Compound & Space group & Theory & Volume-normalized absorption cross section of a small nanosphere in water (400–700 nm) [μm²/μm³] & Volume-normalized absorption cross section of a small nanosphere in water (700–1350 nm) [μm²/μm³] \\
\hline
Nb2NiGa3 & P63/mmc & r2SCAN & 13 & 4.9 \\